First-principles data

Within r²SCAN, the (100) surface of Mg3GeN in Pm-3m (slab: large) is found to have an adsorption energy E_ads of Cl at the r2SCAN level of -2.10 eV.

The (101̄1) surface plane of TiS in P6̄m2 (slab: large) was studied in r²SCAN, where its adsorption energy E_ads of Cl at the r2SCAN level equals -2.99 eV, its E_ads of OH (r2SCAN) equals -2.65 eV and its atomic chlorine adsorption energy minus OH adsorption energy from the r²SCAN meta-GGA equals -0.34 eV.